First-principles data

We ran detailed balance with unit sticking on r²SCAN+rVV10//rev-vdW-DF2 on SiH3OC(CH3)(CHC(CH3)(O)) adsorbed on Mo(111) (remark: the same calculation in rev-vdW-DF2 missed its lab check on binding energies; a lower, chelated state may have been missed) and found that its lg(k_des/s⁻¹) at T = 200 °C is -25.9, its lg(k_des/s⁻¹) at T = 300 °C is -18.0 and its lg(k_des/s⁻¹) at T = 400 °C is -12.5.